crystal & symmetry & system & method & remark & result \\
\hline
amorphous gallium-zinc oxide (1:5 Ga:Zn) & - & O atom (neighbours Zn at 1.77 Å (which has 2 O), Zn at 1.91 Å (4 O), Zn at 1.92 Å (4 O); 3.07 Å from the defect) at an O vacancy (charge +2; the missing O was bonded to 1 Ga and 2 Zn; nearest metals Ga at 1.8 Å, Zn at 2.1 Å, Zn at 2.5 Å, Zn at 3.2 Å and Zn at 3.6 Å) & r2SCAN with a full core hole & such values missed their lab check; a learned potential made the glass & change in oxygen K-edge X-ray absorption onset energy from that of the same atom without the defect -0.47 eV; shift of the intensity-weighted mean energy of the O K-edge absorption vs. the same atom with the defect absent 0.14 eV \\
sinoite (disilicon dinitride oxide) & - & P at the Si position next to F at the O position (P_Si–F_O), charge +1, spin 1/2, about C1 symmetry, nucleus: P with 3 N at 1.64 to 1.65 Å, part of the defect and with the most spin & r2SCAN on HSE06 geometries & the isotropic part lacks core polarization & isotropic ³¹P hyperfine coupling constant 1894 MHz; dipolar ³¹P hyperfine coupling T (A∥ = A_iso + 2T) 174 MHz \\
zirconium disilicide (ZrSi₂) & #63 & freestanding 0.93-nm-diameter nanowire oriented along the [001] direction, modeled as a periodic Zr₅Si₁₀ cell of 15 atoms & PBEsol on rescaled r2SCAN geometries & this method missed its lab check on elements' work functions; partly reconstructed from the ideal cut & electron work function 4.03 eV \\
hexagonal germanium(IV) oxide & - & Si at the Ge position next to Al at the Ge position (Si_Ge–Al_Ge), charge 0, spin 1/2, about C1 symmetry, nucleus: Al with 4 O at 1.70 to 1.87 Å, part of the defect, 1.87 Å from the atom with the most spin & PBEsol on HSE06 geometries & HSE06, which gave the structure, may spread the hole too far; the isotropic part lacks core polarization & a_iso(²⁷Al) -24.6 MHz; ²⁷Al anisotropic hyperfine constant b (A∥ = a + 2b) 0.36 MHz \\
Rh_4 cluster on the clean m-WO₃(001) surface & - & most stable configuration found, no reaction with the surface & r2SCAN+rVV10 & this method missed its lab check; an atom lies within the surface & reaction energy for cluster(N) → cluster(N−1) + isolated adatom, all adsorbed 0.79 eV \\
β-carborundum & - & Y at the Si position (Y_Si), zero net charge, N↑ − N↓ = 1 & HSE06 & from a small supercell, whose images affect the defect strongly & on-site IFC of Y (softest axis) 18.3 eV/Å²; intermediate principal value of the onsite force-constant tensor Φii of the yttrium atom 18.3 eV/Å²; maximum principal value of the onsite force-constant tensor Φii of the yttrium atom 22.7 eV/Å² \\
wurtzite ZnO with Y on 4.17% of the cation sites and compensating vacancies on 2.08% of the cation sites & - & stress-free, one quasi-random Zn45Y2O48 cell, single domain & PBEsol & not checked against measurements & elastic tensor component C11 185 GPa; elastic tensor component C12 112 GPa; elastic tensor component C13 99 GPa; elastic tensor component C33 202 GPa; elastic tensor component C44 35 GPa \\
SiO₂/GaN stack with interfaces on the polar GaN faces & - & N atom (bonded to 4 Ga at 1.86 to 1.95 Å; 1.9 Å from the defect's centre; 1.6 Å into the GaN from the interface at the Ga face (0001) of GaN) at a Ga dangling bond (backed by three N) (charge +1; 1.1 Å into the GaN from the interface at the Ga face (0001) of GaN) in a stack & HSE06 ΔSCF & atoms' shifts narrowly missed their lab check; one small model of the interface & N 1s XPS chemical shift relative to the average binding energy inside defect-free GaN 0.51 eV \\
bixbyite diindium trioxide & #206 & Mg at the In position next to Ge at the In position (Mg_In–Ge_In), charge +1, spin 1/2, on the In site with 6 O at a mean 2.18 Å and the In site with 6 O at a mean 2.19 Å, about C1 symmetry, nucleus: In with 6 O at 2.11 to 2.29 Å, 2.29 Å from the atom with the most spin & HSE06 & a lower, rearranged state exists; the isotropic part lacks core polarization & A_iso(¹¹⁵In) -63.3 MHz; axial component of the ¹¹⁵In hyperfine tensor, (A∥ − a_iso)/2 -2.35 MHz \\
amorphous In-Ga-Zn oxide (In:Ga:Zn = 1:4:1) & - & O atom (neighbours Ga at 1.83 Å (which has 4 O), Ga at 1.86 Å (3 O), In at 2.21 Å (6 O); 2.3 Å from the defect) at an O vacancy (charge 0; the missing O was bonded to 3 Ga; nearest metals Ga at 1.6 Å, Ga at 1.7 Å, Ga at 2.4 Å, Ga at 2.8 Å and Ga at 3.2 Å), 1 eV broadening, energy scale calibrated to ZnO's measured peak & r2SCAN with half a core hole & such values missed their lab check; a learned potential made the glass & O K-edge absorption onset at a cross section of 0.25 Mb 532.05 eV; O K-edge absorption centroid position in the 528–548 eV window 538.77 eV; O K-edge XANES peak energy (peak 1 of 3) 535.4 eV; energy of the 2nd of 3 peaks in the O K-edge XANES 539.1 eV; hν at O K-edge XAS peak 3 of 3 542.9 eV \\
F diffusion into the W(100) surface & - & F coverage 1.2 × 10¹⁴ cm⁻², on-surface → subsurface (to 2.15 Å depth), lowest-energy site for each & r2SCAN+rVV10 + harmonic transition-state theory on rescaled rev-vdW-DF2 geometries and vibrations & not checked against measurements & log₁₀[k(200 °C)/s⁻¹] -64.1; log₁₀[k(300 °C)/s⁻¹] -50.8; log₁₀[k(400 °C)/s⁻¹] -41.5 \\
ferroelectric lithium metaniobate & #161 & Pt in an interstitial position (Ptᵢ) & HSE06 & - & minimum Pt–O interatomic distance in charge state -2 1.92 Å \\
β-trisilicon tetranitride & #176 & C at the Si position next to B at the Si position (C_Si–B_Si), M_tot = 2 μ_B at q = +1, M_tot = 1 μ_B at q = 0, metastable state at q = +1 & DD-r2SCAN & from an extrapolated curve; such barriers missed their lab check, and real ones can be far lower & classical barrier for hole capture at charge state 0 (configuration-coordinate diagram) 0.00 eV; Marcus barrier height for hole trapping at the defect with charge 0 0.01 eV \\
monoclinic zirconium(IV) oxide & - & N at the O position next to Hf at the Zr position (N_O–Hf_Zr), charge 0, spin 1/2, on the O site with 3 Zr at a mean 2.09 Å, about C1 symmetry, nucleus: Zr with 6 O at 2.04 to 2.27 Å and 1 N at 2.20 Å, 2.2 Å from the atom with the most spin & r2SCAN on HSE06 geometries & this charge is never the stable one; the isotropic part lacks core polarization; in a test radical the isotropic part was over 25% off the all-electron value & Zr-91 spin-dipolar hyperfine constant A_dip (A∥ = A_iso + 2A_dip) 0.58 MHz \\
Mg substituted for one N atom 0.8 Å below the N-terminated ε-TaN(10-11) surface & - & Mg moves off-site on relaxation & BEEF-vdW on rescaled rev-vdW-DF2 geometries & the same calculation in rev-vdW-DF2 missed its lab check on pure metals & ΔE_sub for Mg replacing N, bulk Mg and gas-phase NH₃ − 3/2 H₂ references 1.17 eV \\
amorphous indium-gallium oxide (1:1 In:Ga) & - & O atom (bonded to 1 In and 2 Ga; 2.47 Å from the defect) at interstitial H (charge -1; as a hydroxyl; nearest metals Ga at 2.4 Å, In at 2.5 Å, In at 2.6 Å, Ga at 3.1 Å and In at 3.2 Å) & r2SCAN & not checked against measurements; a learned potential made the glass; metals trap two of the electrons, and in HSE06 such forms are almost never as stable as charge +1; includes a lasting rearrangement of the glass; without the cell's charged background, about 0.2 eV higher per unit of positive charge; with the core hole its sign may differ & O 1s XPS binding energy shift (initial-state approximation) referenced to the mean of all O sites in the defect-free film 0.12 eV; change in the atom's initial-state O 1s binding energy on introducing the defect -0.23 eV \\